DFT results

BaSiZn (P6<sub>3</sub>/mmc, no. 194) was studied in MS-PBEl, where its E<sub>form</sub> equals -0.35 eV per atom.